Computed values

## Tb3Fe7C2 [P63/mmc]
DFT (PBE) results
lattice parameter a: 5.147 Å
lattice constant c: 13.97 Å